Simulation summary

When HoCoSi (space group Pnma) is calculated with r²SCAN, the formation energy from the elements is -0.7 eV atom⁻¹.